Computed values

crystal	space group	system	functional	remark	result
C6F4I2	P21/c	-	HSE06+D3	-	shortest center-to-vertex distance in the F coordination polyhedron 1.336 Å; longest F bond length in the first coordination shell 1.338 Å
Co₅Ge₃	Cmmm, #65	-1.2% isotropic strain within the (010) plane	PBEsol	-	D(E) averaged from about 0.2 eV below to about 0.2 eV above EF 0.637 states/eV per atom; spin polarization around the Fermi energy -0.16 %; largest local spin magnetic moment μ_spin 0.357 Bohr magnetons; strain energy per atom 4.286 meV/atom; average in-plane stress (tensile positive) -4.947 GPa
NpSi	P21/m	+4.5% biaxial strain in the (100) plane, other dimensions held	PBEsol+SOC	-	D(E) averaged from about 0.4 eV below to about 0.4 eV above EF 2.254 states/eV per atom; largest local spin magnetic moment μ_spin 3.153 Bohr magnetons; largest magnitude of the atomic orbital moment μL 2.124 Bohr magnetons
C16H28N2O2Zn	C2	-	r²SCAN+rVV10	-	ΔHf -0.24 eV/atom
CGe₁₃Si₂	P3m1, #156	+2% isotropic strain within the (0001) plane	r2SCAN	-	a-axis lattice constant 3.978 Å; lattice constant c 25.50 Å; crystallographic density Dx 4.810 g/cm³; mean NN distance 2.377 Å; shortest center-to-vertex distance in the C coordination polyhedron 2.012 Å; longest C bond length in the first coordination shell 2.012 Å
Ta2AlC MAX phase	P63/mmc	at 15 GPa	r2SCAN	-	D(E) averaged from about 0.2 eV below to about 0.2 eV above EF 0.280 states/eV per atom
PbAg₂GeO₄	I222, #23	-	PBEsol	-	CBM effective mass 0.74 m0
La2Ni3MnGa4	P-4m2	-	PBEsol+DMFT	-	largest persistent d-electron local moment in the paramagnet 3.276 Bohr magnetons; maximum equal-time d-shell moment 3.486 Bohr magnetons
Li₂CdSiS₂Se₂	Cc, #9	biaxially strained by +1.5% in the (001) plane, cell otherwise fixed	HSE06	-	calculated VBM–CBM gap 2.90 eV
Ca₂PbCl₆	P3̄1m, #162	-	PET-OMat-S+D3(BJ) (machine-learned potential)	without LO-TO splitting	ω_max(Γ) 236 cm^-1
V₂Pd₃Pt₃	Pmmm, #47	-	AM05	-	D(E) averaged from about 0.2 eV below to about 0.2 eV above EF 0.922 states/eV per atom; spin polarization around the Fermi energy 17.31 %; largest local spin magnetic moment μ_spin 0.290 Bohr magnetons
Sn₂HfBr₈	C2/m, #12	-	HSE06	-	calculated VBM–CBM gap 3.17 eV
CdBiAsO₅	P1̄, #2	-1.5% isotropic strain within the (001) plane	PBEsol	-	volume 14.2 Å³ per atom
Fe₃Ni₇	C2/m, #12	+1.5% isotropic strain within the (001) plane	PET-OMat-S (machine-learned potential)	-	strain energy per atom 4.696 meV/atom; average in-plane stress (tensile positive) 4.442 GPa
ordered Ba₀.₅Sr₀.₅Ge₂	P2/m, #10	-	SevenNet-0 (machine-learned potential)	-	volume 27.6 Å³ per atom
C6H2F4O2	P21/c	-	HSE06+D3(BJ)	-	calculated VBM–CBM gap 4.35 eV
Mg₂Hg₂S₃Se	R3m, #160	-	PET-OMat-S (machine-learned potential)	-	frequency of the lowest Γ-point optical mode (negative values denote imaginary frequencies) 21.50 cm^-1
TaMnIr₆	P4/mmm, #123	-	r2SCAN	doubtful	mean NN distance 2.723 Å
AgH₄WNSe₄	I4̄, #82	-	DD-RSH-CAM	-	onset energy of strong light absorption (abs. coeff. 10/μm) 2.572 eV; reflectance R at λ = 589 nm 24.38 %; refractive index n (λ = 589 nm) 2.950; 589 nm extinction coefficient 0.000; refractive index n (λ = 193 nm) 1.905; 193 nm extinction coefficient 1.400
Nb₃InN	Cmcm, #63	-	r2SCAN	-	D(E) averaged from about 0.2 eV below to about 0.2 eV above EF 0.656 states/eV per atom; Hill-averaged shear modulus GH 48.81 GPa; E_Hill 133.8 GPa; Voigt-Reuss-Hill Poisson ratio ν_VRH 0.371; longitudinal acoustic velocity (polycrystalline average) 5.308 km s⁻¹; polycrystalline shear wave velocity 2.404 km s⁻¹
hexaiodobenzene (C₆I₆)	-	-0.75% isotropic strain within the (001) plane	HSE06+D3	-	CBM effective mass 0.62 m0
Ba₂GaTaO₆	Fm3̄m, #225	-	r2SCAN	-	calculated direct band gap 4.418 eV
Zn6STe5	P3m1	+3% biaxial strain in the (10-10) plane	Stillinger-Weber (force field)	-	strain energy per atom 14.21 meV/atom; average in-plane stress (tensile positive) 2.783 GPa
Lu₂SbO₂	I4/mmm, #139	-	PBEsol	-	frequency of the lowest Γ-point optical mode (negative values denote imaginary frequencies) 63.06 cm^-1
Zr₂Ta₃NbN₂	P4mm, #99	-	N12	-	calculated VBM–CBM gap 0.00 eV
La₃CeCu₂O₈	Amm2, #38	at p = 6 GPa	BEEF-vdW	doubtful: the average over energy may be far from the value at the Fermi level itself, and can even change the other way	D(E) averaged from about 0.4 eV below to about 0.4 eV above EF 0.779 states/eV per atom
VSe	P6₃/mmc, #194	-2% isotropic strain within the (0001) plane	r2SCAN	not the ground state	net magnetization 1.50 μB/atom
Co₃Al₃Si	R3̄m, #166	-	HISS	-	polycrystalline shear wave velocity 4.298 km s⁻¹; θD^el 618.6 K
Na₂LiCa₆N₃Se₃	C2/m, #12	+1.5% isotropic strain within the (100) plane	r2SCAN	-	volume 20.3 Å³ per atom
NaSnAs	P63mc	-	PET-MAD-S 1.6 (machine-learned potential)	-	volume 26.9 Å³ per atom
Ag₄Sn	C2/m, #12	+3.6% isotropic strain within the (100) plane	r2SCAN	-	volume 18.7 Å³ per atom
Pb5ZnSTe5	P3m1	-	r²SCAN+rVV10	-	calculated VBM–CBM gap 0.59 eV